First-principles data

Calculations on Zr₅Al₂C₂N [R3̄m] with r²SCAN yield a density of 5.622 g cm⁻³, a mean nearest-neighbor separation of 2.423 Å, a unit-cell edge length a of 3.311 Å, a lattice constant c of 51.16 Å and a Zr-site bond distance averaged over the first neighbor shell of 2.304 Å.
With LDA, we obtain for PbSrInSbO₆ [F4̄3m] (same cell size and shape as PbSrBiSbO₆) a theoretical direct band gap of 0.147 eV.